Simulation summary

Task: estimate the r²SCAN result for RuCa2H6 (space group Fm-3m, #225).
Answer: rms displacement along one axis at 0 K (Ca) 0.050 Å, rms displacement along one axis at 0 K (Ru) 0.035 Å and rms displacement along one axis at 0 K (H) 0.140 Å